Calculations on CeCuSe2 (space group P21/c, #14) with r2SCAN shifted to the HSE06 gap yield a calculated blueshift of the absorption onset from the bandgap of 0.04 eV, a direct absorption edge (α = 10 μm⁻¹) of 2.61 eV, a direct-transition absorption coefficient α(589 nm) of 3.9 per μm and a limiting efficiency of a 0.5-micrometre-thick solar cell based on the direct absorption spectrum of 26.9 %.
Calculations on Rb2Pu2O7 (space group P21/c) with r2SCAN+U yield an average Bader charge of Rb of 0.89 e, an average Bader charge of Pu of 2.72 e and an average Bader charge of O of -1.03 e.
With DFT-r2SCAN, we obtain for Co13Zn3 (space group Amm2) a cobalt 3d density of states at the Fermi energy per eV per cobalt atom of 0.75 and a zinc 3d density of states at the Fermi energy per eV per zinc atom of 0.016.
Calculations on As2CaO6 (space group P-31m, #162) with DFT-r2SCAN yield a bulk modulus B0 of 133 GPa.